Calculated properties

* bare Ru(0001), C atom (in C9H15Pt; bonded to 2 H and C, and to Ru of the surface) of the adsorbed product of the step Pt(MeCp)Me3 → C9H15Pt* + H* (Pt(MeCp)Me3 dissociates at a C-H bond of the ring's methyl), coverage 0.99 per nm²: RPBE ΔSCF on r²SCAN+rVV10 geometries (remark: its lab check passed, but had no case like this; the product may have lower forms) C 1s XPS peak position on a Fermi-referenced binding-energy scale calibrated with one measured line 283.73 eV
* reaction RhCp(CO)2* + O* → Rh(cyclo[CCHCHCHCH])(CO)2* + OH* on Rh(211): optB88-vdW//rev-vdW-DF2 (remark: this method puts whole depositions too far uphill; a bond is so stretched that an adsorbate may be little more than its pieces) reaction energy at infinite separation of the adsorbed species 0.03 eV
* NF3 on pristine cubic (bixbyite) In2O3(111), coverage 0.56 per nm², intact: rev-vdW-DF2//r²SCAN+rVV10 (remark: not checked against measurements; at best metastable, as a reacted form is lower in r2SCAN+rVV10) ΔE_ads (negative means binding) -0.27 eV
* orthorhombic (oIII, Pca2_1) ZrO2 with 1.56% of its oxygen sites left vacant without charge compensation, (001) film at +2% biaxial strain, Zr32O63 cell: HSE06 on r²SCAN+rVV10 geometries (remark: not checked against measurements) calculated bandgap (counting any defect levels) 2.22 eV
* gas-phase dissociative ionization e⁻ + PMe2(OSiMe3) → PMe2 + OSiMe3⁺ (rearranged) + 2 e⁻: r²SCAN-D4//ωB97X-D3(BJ) (remark: not checked against measurements) thermochemical threshold Eth(0 K) 10.14 eV
* gaseous OsS2, name: osmium disulfide: ωB97M-V//ωB97X-D3(BJ) Os 5d character of the added electron's orbital in the geometry-optimised anion 94 %, S 3p character of the added electron's orbital in the geometry-optimised anion 6 %, root-mean-square orbital radius r_rms of the excess electron (relaxed anion) 1.2 Å
* amorphous In-Ga-Zn oxide (In:Ga:Zn = 3:2:1), Ga atom (bonded to 5 O; 3.53 Å from the defect) at an O vacancy holding one H (charge +1; as H on metal; the missing O was bonded to 2 In and 2 Ga; nearest metals In at 2.0 Å, Ga at 2.3 Å, In at 2.3 Å, Ga at 2.4 Å and In at 2.9 Å): r²SCAN (remark: such values missed their lab check; a learned potential made the glass) ⁷¹Ga NMR quadrupolar coupling parameter C_Q 19.8 MHz, asymmetry parameter η of the electric field gradient tensor 0.71
* gas-phase dissociation AuBr3⁺ (rearranged) → AuBr2⁺ (rearranged) + Br: ωB97M-V//ωB97X-D3(BJ) (remark: not checked against measurements; a ground state's spin is unsure) dissociation energy at 0 K 1.80 eV
* amorphous HfO2 with 6.7 OH per nm², F atom (bonded to Hf of the surface) of reacted XeF2 (split into Xe (with no bond to the surface) and 2 × F (on Hf)), coverage 0.84 per nm²: r²SCAN ΔSCF on r²SCAN+rVV10 geometries (remark: not checked against measurements; one small patch, and a learned potential made the glass; other products may be lower) F 1s binding energy minus that of F bonded to Xe in gaseous XeF2 -3.59 eV, initial-state F 1s chemical shift referenced to Xe-bonded F in the free XeF2 molecule -2.65 eV, final-state contribution to the F 1s core-level shift relative to F bonded to Xe in gas-phase XeF2 -0.94 eV
* the second intermediate in the aqueous cleavage of the Si-O bond of SiF3-OSi(NH2)3 (a cluster model of silicon oxynitride) by acid hydrolysis with H3O⁺, 3 further explicit waters, etchant at 1 mol/L, associative path; at this point: adduct: ωB97M-V/SMD//B3LYP-D4 Si(central)–O(leaving) Wiberg index 0.61, intrinsic atomic orbital (IAO) charge on the Si center 2.02 e, leaving O atom charge (IAO) -1.00 e
* β-Si3N4(0001) functionalized with 6.0 NH2 and 6.0 NH per square nanometer, reaction N-SiH3* + N → N-SiH2* + NH (hydrogen abstraction by a radical; following N-H* + SiH3(NiPr2) → N-SiH3* + HNiPr2; the grafted Si is bonded to one NH of the surface), 1.50 nm² cell: HSE06-D3(BJ)//r²SCAN+rVV10 (remark: not checked against measurements) intrinsic activation energy (adsorbed state to transition state) 0.41 eV, energy of the activated complex with the isolated reactants taken as zero 0.33 eV, reverse barrier from the adsorbed products 0.34 eV, overall energy barrier including desorption (largest rise from any state to a subsequent one) 0.41 eV
* Si0.75Ge0.25(001) 2×1, Cl-covered, strained to Si, −1.0%, reaction H2(g) + Cl* → H* + HCl(g) (exchange with a surface group; the two bonds swap partners) at a surface Si atom, 2.36 nm² cell: transition-state theory on ωB97M-V//r²SCAN+rVV10 with a CCSD(T) cluster correction (remark: not checked against measurements; one random arrangement of the alloy) log10 of the reaction rate per free site in s⁻¹ from the gas at 1 Torr and 400 °C -12.0, log10 of the reaction rate per free site in s⁻¹ from the gas at 1 Torr and 600 °C -8.3, log10 of the reaction rate per free site in s⁻¹ from the gas at 1 Torr and 800 °C -5.9, log10 of the reaction rate per free site in s⁻¹ from the gas at 1 Torr and 1000 °C -4.3
* TiN(111) ending in a complete oxygen layer at the would-be nitrogen sites, with every third O atom bonded to H, reaction O-H* + MoCl5 → O-MoCl4* + HCl at a full inhibitor layer of trimethoxy(propyl)silane (bound by Si(nPr)(OMe)3 + H* → SiC5H13O2* + CH4O; 1.8 per nm²), less one molecule per cell,, 1.62 nm² cell, gas at 10 Pa: transition-state theory on rev-vdW-DF2//r²SCAN+rVV10 (remark: not checked against measurements; each molecule is taken to wait as the bound ion; the adsorbed precursor is ionized, so this holds only at about one per cell; with estimated vibrations) log10 of the net rate per site in s⁻¹ at 250 °C, ignoring competing reactions 3.0, log10 of the net rate per site in s⁻¹ at 400 °C, ignoring competing reactions 4.1, log10 of the net rate per site in s⁻¹ at 550 °C, ignoring competing reactions 4.0
* H-passivated Si(001)-(2×1), reaction GeH4(g) + H* → GeH3* + H2(g) (exchange with a surface group; the molecule's Ge atom gives one of its own H atoms to the leaving group, and takes the surface's) at a surface Ge atom next to Si, 2.36 nm² cell: transition-state theory on ωB97M-V//r²SCAN+rVV10 (remark: not checked against measurements) log10 of the reaction rate per free site in s⁻¹ from the gas at 1 Torr and 400 °C -10.1, log10 of the reaction rate per free site in s⁻¹ from the gas at 1 Torr and 600 °C -6.6, log10 of the reaction rate per free site in s⁻¹ from the gas at 1 Torr and 800 °C -4.3, log10 of the reaction rate per free site in s⁻¹ from the gas at 1 Torr and 1000 °C -2.7, log10(k/s⁻¹) from the adsorbed state at 400 °C -2.8, log10(k/s⁻¹) from the adsorbed state at 600 °C 1.0
* the gas-phase silylation Ti(CH3)Cl3 + SiH4 → Ti(SiH3)(CH3)Cl2 + HCl: ωB97X-D3(BJ) interatomic distance R(Ti-Si) of the newly created bond in the first product 2.53 Å, Mayer bond index for the Ti-Si bond formed in the first product 0.95, charge on Ti in the first product from Hirshfeld population analysis 0.40 e, H-Cl bond length in the second product (bond formed by the reaction) 1.28 Å, Mayer bond order between the newly bonded H and Cl atoms in the second product 0.99
* dangling bond on an N atom bonded to two Si, near the Si2N2O–Si(001) interface, 0.9 Å into the amorphous Si2N2O from interface 1, total charge -1, reaction: N-H + H in a bond of the channel → bare N + H2: HSE06 + transition-state theory with a kT/h prefactor (remark: one path at one site in one model; the bonds that change differ from those named; not checked against measurements) log₁₀ of the forward reaction rate (s⁻¹) including zero-point energy at 125 °C -4.5, log₁₀ of the forward reaction rate (s⁻¹) including zero-point energy at 400 °C 2.8, common logarithm of the zero-point-corrected back-reaction rate in s⁻¹ at 125 °C 2.7, common logarithm of the zero-point-corrected back-reaction rate in s⁻¹ at 400 °C 7.1
* perovskite cell of 8 BaTiO3 units with 1 of its titanium atoms replaced by silicon, stress-free, space group Cm, pseudocubic axes a ≤ b ≤ c: GGA-PBEsol (remark: the same calculation in r2SCAN+rVV10 missed its lab check; functionals give different space groups; the cell is polar, so this may be a frozen ferroelectric's response) frequency of the a-polarised soft phonon 119 cm^-1, soft-mode frequency along the b axis 119 cm^-1, soft-mode frequency ωs in the c direction 170 cm^-1, fraction of the a-axis ionic permittivity due to the soft mode 0.34, relative contribution of the soft mode to the lattice dielectric constant along b 0.34, proportion of the ionic dielectric response along c arising from the soft phonon 0.27
* adsorbate-free W(110), surface W atom (bonded to 10 W, and to C and O of the adsorbate; 0.2 Å above the adsorbate-free surface's top heavy atom; one of 2 alike) beside reacted acetic acid (split into C2H4O (on W) and O (on W)), coverage 0.88 per nm²: r²SCAN+rVV10 (remark: other products may be lower) shortest W–W bond 2.71 Å, longest W–W bond 3.23 Å, substrate–adsorbate bond distance d(W–C) 2.10 Å, substrate–adsorbate bond distance d(W–O) 2.12 Å
* perovskite cell of 4 SrTiO3 units with 1 of its strontium atoms replaced by barium, (001) film at -1% biaxial strain, space group P4mm: r²SCAN+rVV10 (remark: not checked against measurements; for one orientation of the dopants) largest deviation of O from its ideal lattice site 0.04 Å
* a-Al2O3 with an OH site density of 7.2 sites/nm², B2H6 adsorbed, 1.11 nm² cell: r²SCAN+rVV10 (remark: includes a surface proton's move; one patch of a glass that a learned potential made; the slab has a lower form) shortest B–O distance between the molecule and the surface (B in the molecule, O in the surface) 2.86 Å, Bader net charge of the adsorbate -0.02 e
* ZnS (F-43m), cleavage on the (110) plane, cut between atomic planes 1.91 Å apart, with Zn and S outermost on both sides: PBEsol on rescaled r²SCAN geometries (remark: not checked against measurements) work of cleavage into two relaxed (1×1) surfaces 1.054 J m⁻², ideal work of separation W_sep to create two unrelaxed surfaces 1.85 J m⁻², σ_max of the rigid traction–separation curve (estimated at the r²SCAN peak position) 13.8 GPa
* otherwise H-saturated Si(110) surface, band of the bend of GeH bonded to Ge and two Si (2 modes per cell) at the reacting site after the step Si2H6(g) → Si2H5* + H* (at two bonded surface atoms (bare Ge and bare Ge)), 1.3 nm² cell: r²SCAN+rVV10 (remark: not checked against measurements; this method's intensities are noisy on Si and Ge, and weak ones by twofold or more; the product may have lower forms) integrated IR absorption intensity per cell, polarised along the surface normal 1.5 km/mol
* polar orthorhombic (Pca21) Hf0.5Zr0.5O2 with Y on 3.12% of the cation sites, Ga on 3.12% of the cation sites and compensating vacancies on 1.56% of the O sites, stress-free, one quasi-random Hf15Zr15YGaO63 cell, uniform polarization reversal through the tetragonal structure: r²SCAN (remark: not checked against measurements) switching barrier Eb 40.1 meV per formula unit, total energy change on polarization reversal with the dopant configuration frozen 22.3 meV per formula unit, ½ΔP on switching, c-axis component 45.9 μC/cm2
* single niobium adatom on an unsupported perfect monolayer of h-BN, where it lands, in a periodic sheet of 72 atoms: HSE06+rVV10 on r²SCAN+rVV10 geometries HOMO energy relative to the vacuum level on the atom's side -4.02 eV, absolute LUMO level on the vacuum scale, atom side -1.77 eV